Calculated properties

## diamond(111), with one H on each top C atom, recoil ejection of CH from the surface, single 15.74 eV recoil event, entire CH fragment knocked perpendicularly away from the surface, initially held by 3 C–C bonds with its C atom 1.10 Å lower than the highest atom, lateral cell area 0.88 nm², 0 K
r2SCAN molecular dynamics results
greatest force pulling the CH back: 12.69 eV/Å
rise of the CH at the greatest force: 0.710 Å
angle of its flight from the normal (as the CH comes clear): 3 degrees
kinetic energy of its lateral motion (as the CH comes clear): 0.00 eV
kinetic energy of its rotation and vibration (as the CH comes clear): 0.04 eV
kinetic energy of the slab (as the CH comes clear): 2.39 eV